Simulation summary

Calculations on rhombohedral ZnB₂SiO₆ (space group R3̄, No. 148) with DFT-r2SCAN yield a density of 4.253 g/cc, an average distance from each atom to its closest neighbor of 1.494 Å, an a of 4.504 Å, a lattice parameter c of 14.07 Å and a mean distance between the zinc site and the 6 closest atoms of 2.136 Å.
Calculations on SrLaInO4 (space group I4mm) with DFT-r2SCAN yield a density of 6.291 g/cc, an average distance from each atom to its closest neighbor of 2.173 Å, an a of 4.119 Å, a lattice parameter c of 12.61 Å and a mean distance between the indium site and the 6 closest atoms of 2.116 Å.
Calculations on orthorhombic PbCdLi₂O₄ (space group Imma, No. 74) (ordering with Imma symmetry, 46% of pairs unlike) with DFT-r2SCAN yield a density of 6.986 g/cc, an average distance from each atom to its closest neighbor of 2.202 Å, an a of 6.286 Å, a unit-cell parameter b of 6.409 Å and a lattice parameter c of 9.382 Å.
Calculations on hexagonal zirconium digermanide (space group P6/mmm, No. 191) with DFT-r2SCAN yield a density of 6.891 g/cc, an average distance from each atom to its closest neighbor of 2.682 Å, an a of 4.324 Å, a lattice parameter c of 3.520 Å and a shortest Zr nearest-neighbor distance of 3.054 Å.